Computed values

monoclinic ZrO2 (space group P21/c), Ti on Zr's site next to interstitial O, charge -1, spin 1/2, about C1 symmetry, nucleus: Zr with 8 O at 2.07 to 2.36 Å, 2.2 Å from the atom with the most spin
functional: DD-PBE0 on HSE06 geometries
remark: this charge is never the stable one; the isotropic part lacks core polarization
anisotropic component (A∥ − A_iso)/2 of the ⁹¹Zr hyperfine tensor: 0.50 MHz